Simulation summary

- Rb<sub>2</sub>ThIrO<sub>6</sub> (rubidium thorium iridium oxide) (space group #225): hybrid DFT (HSE06) density 7.61 g/cm³
- InTiN<sub>2</sub> (indium titanium nitride) (space group #143): DFT (r2SCAN) density 6.14 g/cm³, energy relative to the most stable decomposition products 97 meV/atom, cohesive energy E<sub>c</sub> 5.11 eV atom⁻¹, DOS at E<sub>F</sub> 0.20 per eV per atom